hybrid DFT (HSE06) gives Te incorporated on the vanadium sublattice in tetragonal scheelite BVO (1-in-4 replacement) a lattice parameter c of 11.63 Å, an average bond length at the dopant site (4 nearest neighbors) of 1.923 Å and a volumetric strain based on volume per atom of 5.519 %. DFT (r2SCAN) predicts that Au incorporated on the Bi sublattice in rhombohedral bismuth ferrite (1-in-8 replacement) has a lattice parameter c of 14.02 Å and a volumetric strain based on volume per atom of 0.442 %. DFT (r2SCAN) predicts that P substituting for O (4-fold site) in Sr3Sc2O5Te (space group P4/mmm) (10% P) has a lattice parameter c of 11.59 Å, an average bond length at the dopant site (2 nearest neighbors) of 2.465 Å and a volumetric strain based on volume per atom of 7.310 %. DFT (r2SCAN) predicts that Nb substituting for Ca in CaCuO2 (space group P4/mmm) (1 in 8) has a lattice parameter c of 3.173 Å, an average bond length at the dopant site (8 nearest neighbors) of 2.205 Å and a volumetric strain based on volume per atom of 1.477 %. DFT (r2SCAN) predicts that Cu substituting for Ag (5-fold site) in Ba2Ag3GaAl4 (space group P-4m2) (16.7% Cu) (remark: doubtful: the cells may differ in a second way, such as a distortion that only some of them made, so their differences needn't come from the stated change) has a lattice parameter c of 11.16 Å and a volumetric strain based on volume per atom of -0.474 %. DFT (r2SCAN) predicts that Lu substituting for Ba in Na3Ba3SbBi2 (space group P31m) (1 in 9) has a lattice parameter c of 5.077 Å, an average bond length at the dopant site (15 nearest neighbors) of 3.857 Å and a volumetric strain based on volume per atom of -3.250 %. hybrid DFT (HSE06) gives Se incorporated on the O sublattice in rhombohedral C2 O6 Sr1 Zn1 (space group R-3) (1-in-24 replacement) a lattice parameter c of 17.18 Å, an average distance from the dopant site to its nearest neighbor of 1.877 Å and a volumetric strain based on volume per atom of 4.930 %. hybrid DFT (HSE06) predicts that Ge incorporated on the Se sublattice in chalcopyrite AGSe (doped with 25% germanium) has a lattice parameter c of 10.85 Å, an average bond length at the dopant site (4 nearest neighbors) of 2.532 Å and a volumetric strain based on volume per atom of -4.999 %. DFT (r2SCAN) gives WCu4 (space group C2/m) a lattice parameter c of 10.58 Å, a volumetric mass density of 11.45 g/cm3, a ⟨d_NN⟩ of 2.534 Å and a mean interatomic distance between tungsten and its 12 nearest neighbouring atoms of 2.680 Å. DFT (r2SCAN) predicts that Au substituting for Hg in stannite Cu2HgSiTe4 (space group I-42m) (1 in 5) (remark: doubtful: two programs disagree under PBEsol) has a lattice parameter c of 11.83 Å. DFT (r2SCAN) predicts that orthorhombic Hg1 Se2 Tl2 (space group Pbam) (remark: doubtful: two programs disagree under PBEsol) has a lattice parameter c of 4.240 Å. DFT (r2SCAN) predicts that Sn incorporated on the Al sublattice in tetragonal CuAlBr4 (copper(I) tetrabromoaluminate) (space group P-42c) (1-in-4 replacement) has a lattice parameter c of 10.65 Å, an average bond length at the dopant site (4 nearest neighbors) of 2.690 Å and a volumetric strain based on volume per atom of 3.351 %. DFT (PBEsol) predicts that Sn incorporated on the S sublattice in famatinite Cu3SbS4 (doped with 12.5% tin) has a lattice parameter c of 10.94 Å, an average bond length at the dopant site (4 nearest neighbors) of 2.780 Å and a volumetric strain based on volume per atom of 1.649 %. r²SCAN+D3(BJ) gives Ta incorporated on the Zr sublattice in orthorhombic Se4 Sn1 Zr1 (space group Pmn2_1) (1-in-4 replacement) (remark: doubtful) a lattice parameter c of 12.41 Å. r²SCAN+D3(BJ) predicts that Pb incorporated on the Sb sublattice (3-fold site) in trigonal In1 Sb2 Se3 (space group P-3m1) (1-in-12 replacement) (remark: doubtful) has a lattice parameter c of 23.16 Å. DFT (PBEsol) predicts that Ge (space group C2/m) has a lattice parameter c of 2.667 Å, a volumetric mass density of 6.351 g/cm3, a ⟨d_NN⟩ of 2.667 Å and a mean interatomic distance between germanium and its 6 nearest neighbouring atoms of 2.668 Å. In experiments on Ge (Fd-3m), the density is 5.323 g/cm³ (at STP). DFT (r2SCAN) gives P incorporated on the O sublattice (5-fold site) in perovskite lanthanum vanadite (space group Pnma) (1-in-24 replacement) (remark: not the ground state) a lattice parameter c of 5.606 Å and a volumetric strain based on volume per atom of 3.195 %. HSE06+D3 predicts that HfZrSe4I4 (space group P1) (remark: doubtful: two programs disagree under rev-vdW-DF2) has a lattice parameter c of 7.973 Å. DFT (r2SCAN) predicts that Bi substituting for W in WO3 (space group P4/nmm) (25% Bi) (remark: doubtful) has a lattice parameter c of 3.930 Å and a volumetric strain based on volume per atom of 4.665 %. hybrid DFT (HSE06) gives Ga substituting for Al (site 2 of 5) in InAl5P2Sb4 (space group Cm) (20% Ga) (remark: doubtful) a lattice parameter c of 8.501 Å and a volumetric strain based on volume per atom of 0.060 %. DFT (r2SCAN) gives Sn incorporated on the Ti sublattice (14-fold site) in tetragonal In2 N1 Ti6 (space group P4/mmm) (doped with 8.33% tin) a lattice parameter c of 8.125 Å, an average bond length at the dopant site (2 nearest neighbors) of 2.381 Å and a volumetric strain based on volume per atom of 3.879 %. DFT (r2SCAN) predicts that Pb incorporated on the Ga sublattice (site 2 of 5) in monoclinic ordered GaAs0.8Sb0.2 (space group Cm) (1-in-15 replacement) (remark: doubtful) has a lattice parameter c of 16.87 Å. DFT (r2SCAN) predicts that trigonal Cl6 In1 Mg1 V1 (space group P312) (remark: doubtful: the run may have ended in a false, metastable or unconverged electronic or spin state) has a lattice parameter c of 6.477 Å. DFT (r2SCAN) predicts that Ag incorporated on the Cu sublattice in tetragonal CuO (cupric oxide) (space group I4/m) (1-in-16 replacement) has a lattice parameter c of 3.861 Å, an average bond length at the dopant site (4 nearest neighbors) of 2.355 Å and a volumetric strain based on volume per atom of 1.049 %.